Crystal  Symmetry  System  Theory  Remark  Energy of formation [eV]
ZrRhAl5  P4/mmm  neutral Rh vacancy, 28-atom cell, from the pure elements  LDA  doubtful: it includes the strain energy of another functional's geometry  3.49
orthorhombic Ni₅Cu₇  Pmm2  neutral Ni vacancy defect (Vac_{Ni}) (site 2 of 5), Ni-rich case, periodic cell with 48 atoms  r²SCAN  -  1.11
tetragonal ScRuGa₅  P4/mmm  neutral interstitial O atom (Oᵢ), 28-atom cell, μ_i = μ_i(pure element)  mBEEF  doubtful: it includes the strain energy of another functional's geometry  -2.22
orthorhombic SrTcO₃  Imma  neutral O vacancy defect (Vac_{O}) (5-fold site), 30-atom cell, μ_i = μ_i(pure element)  HSE06  doubtful: it includes the strain energy of another functional's geometry  3.54
tetragonal Ca₄CuGa  I422  neutral interstitial O atom (Oᵢ), 24-atom cell, μ_i = μ_i(pure element)  MACE-MPA-0 (machine-learned potential)  -  -5.34
triclinic K₂SnSe₃  P1̄  neutral Sn vacancy defect (Vac_{Sn}), 36-atom cell, μ_i = μ_i(pure element)  PBEsol  -  2.04
Sn4BiTe5  R-3m  neutral Bi-on-Te antisite (site 3 of 3), 30-atom cell, from the pure elements  SOGGA11  doubtful: it includes the strain energy of another functional's geometry  0.40
monoclinic FeIr₂  P2₁/m  neutral interstitial O atom (Oᵢ), Ir-rich case, periodic cell with 24 atoms  PBEsol  -  1.45
tetragonal Ir₄Ga₃Al  P4/mmm  neutral interstitial H atom (Hᵢ), 32-atom cell, μ_i = μ_i(pure element)  PBEsol  -  0.92
rhombohedral YTlSeTe  R3m  neutral Y vacancy defect (Vac_{Y}), 28-atom cell, μ_i = μ_i(pure element)  PET-OMat-S (machine-learned potential)  -  6.10
tetragonal CdHg₆ZnS₈  P4̄2m  neutral S vacancy defect (Vac_{S}) (next to 3 Hg and 1 Zn), 32-atom cell, μ_i = μ_i(pure element)  LDA  doubtful: it includes the strain energy of another functional's geometry  2.24
tetragonal Sc₃RhGa₂  P4/mmm  neutral Ga vacancy defect (Vac_{Ga}), 24-atom cell, μ_i = μ_i(pure element)  r2SCAN+SOC  doubtful: it includes the strain energy of another functional's geometry  1.37
monoclinic In₄P₂AsSb  Cm  neutral interstitial Cu atom (Cuᵢ), 32-atom cell, μ_i = μ_i(pure element)  HSE06  doubtful: it includes the strain energy of another functional's geometry  1.61
rhombohedral Hf₂RuAl₃  R3̄m  neutral Hf vacancy defect (Vac_{Hf}), 24-atom cell, μ_i = μ_i(pure element)  HSE06  doubtful: it includes the strain energy of another functional's geometry  3.02
CdZn3S4  Cm  neutral S vacancy (site 1 of 4), 32-atom cell, from the pure elements  LDA  -  3.57
Al4PAs2Sb  Amm2  neutral P-on-Al antisite (next to 2 As and 2 P), 32-atom cell, from the pure elements  r²SCAN  -  3.16
tetragonal YAu₂Al₄Si  P4/nmm  neutral Al antisite on the Au site (Al_{Au}) (8-fold site), 32-atom cell, μ_i = μ_i(pure element)  r²SCAN  -  2.60
monoclinic In₂AlAs₃  P2₁  neutral native As interstitial (Asᵢ), 48-atom cell, μ_i = μ_i(pure element)  LDA  doubtful: it includes the strain energy of another functional's geometry  2.49
trigonal Sn₃Ge₁₁Si₂  P3m1  neutral Ge vacancy defect (Vac_{Ge}) (site 6 of 11), 48-atom cell, μ_i = μ_i(pure element)  PBEsol  -  1.24
palladinite (PdO)  -  neutral Pd vacancy defect (Vac_{Pd}), O-rich case, periodic cell with 32 atoms  SevenNet-l3i5 (machine-learned potential)  -  -0.10
monoclinic Sn₄Si₄CGe₇  Pm  neutral Si vacancy defect (Vac_{Si}) (site 3 of 4), 32-atom cell, μ_i = μ_i(pure element)  PBEsol  -  0.99
Mg3Zr  P4/mmm  neutral Kr interstitial, 48-atom cell, Zr-rich  rSCAN  doubtful: it includes the strain energy of another functional's geometry  6.34
tetragonal Rb₂NiBr₄Cl₂  I4/mmm  neutral Rb vacancy defect (Vac_{Rb}), 36-atom cell, μ_i = μ_i(pure element)  PBEsol  -  4.54
monoclinic Ga₂Al₃BAs₆  Pm  neutral Al vacancy defect (Vac_{Al}) (site 2 of 3), 24-atom cell, μ_i = μ_i(pure element)  PET-OMAD-S (machine-learned potential)  -  3.16
In6Ga2As7Sb  Cm  neutral As-on-Ga antisite (site 2 of 2), 48-atom cell, from the pure elements  r2SCAN+D3(BJ)  doubtful: it includes the strain energy of another functional's geometry  1.79
tetragonal BaMgAg  I4/mmm  neutral native Mg interstitial (Mgᵢ), 30-atom cell, μ_i = μ_i(pure element)  HSE06  doubtful: it includes the strain energy of another functional's geometry  1.30
monoclinic Sr₄GeSeI₂  P2/m  neutral Se vacancy defect (Vac_{Se}), 32-atom cell, μ_i = μ_i(pure element)  MACE-MPA-0 (machine-learned potential)  -  4.54
monoclinic Y₆BS₅  C2/m  neutral S vacancy defect (Vac_{S}) (site 2 of 3), 36-atom cell, μ_i = μ_i(pure element)  r2SCAN+SOC  doubtful: it includes the strain energy of another functional's geometry  4.95
cubic MgIn₇  Fm3̄m  neutral In vacancy defect (Vac_{In}) (next to 10 In and 2 Mg), Mg-rich case, periodic cell with 32 atoms  r²SCAN  doubtful  0.09
cubic NbMo₁₅  Pm3̄m  neutral Mo vacancy defect (Vac_{Mo}) (site 3 of 4), Mo-rich case, periodic cell with 32 atoms  optPBE-vdW  doubtful: it includes the strain energy of another functional's geometry  2.95
cubic TiW₇  Im3̄m  neutral W vacancy defect (Vac_{W}) (next to 2 Ti and 6 W), W-rich case, periodic cell with 32 atoms  r2SCAN-L  doubtful: it includes the strain energy of another functional's geometry  3.66
monoclinic Hf₆TiC₅N₂  Cm  neutral Hf vacancy defect (Vac_{Hf}) (site 1 of 6), 42-atom cell, μ_i = μ_i(pure element)  r2SCAN+rVV10  doubtful: it includes the strain energy of another functional's geometry  7.98